1. YScGa2O6 in P-3m1, trigonal, biaxially strained by +1.5% in the (10-10) plane: DFT (PBEsol) electron band mass 0.35 m0
2. YPaO4 in I4_1/amd, tetragonal, biaxially strained by +1.5% in the (001) plane: DFT (PBEsol) electron band mass 2.18 m0
3. ordered WS1.5Te0.5 in P3m1, trigonal, [1-100] axis strained uniaxially by -1%: rev-vdW-DF2 electron band mass 0.45 m0
4. MgSnO2 in P21/m: LAK electron band mass 0.67 m0
5. ordered TlBr0.5Cl0.5 in P4/mmm, tetragonal: optB88-vdW electron band mass 0.26 m0
6. Sr3WO6 in R-3, rhombohedral: rSCAN electron band mass 1.38 m0
7. YTaO4 in P2_1, monoclinic, biaxially strained by +0.8% in the (001) plane: DFT (PBEsol) electron band mass 1.34 m0
8. beta-K2CO3 in C2/c, +0.5% uniaxial strain along [010]: DFT (PBE) electron band mass 0.60 m0
9. ordered InSe0.5S0.5 in P-3m1, trigonal: DFT-LDA electron band mass 0.07 m0
10. NaCl: MS2 electron band mass 0.41 m0
11. MgGeN2 in R-3m, rhombohedral: WC electron band mass 0.38 m0
12. Ba2ScNbO6 in Pmm2, orthorhombic: DFT (PBEsol) electron band mass 0.81 m0
13. Pb2ZrTiO6 in I4mm, tetragonal, biaxially strained by -2.4% in the (001) plane: DFT-LDA (remark: doubtful) electron band mass 0.82 m0
14. K2ZrO3 in Pnma, orthorhombic, shear strain of +2.25% between the [001] and [010] directions: r2SCAN meta-GGA electron band mass 0.54 m0
15. tetragonal Ruddlesden-Popper Sr3Hf2O7 in I4/mmm, tetragonal, pressurized to 1.5 GPa: r2SCAN meta-GGA electron band mass 0.51 m0
16. NaLiTe in P4/nmm, tetragonal: DFT-LDA electron band mass 0.42 m0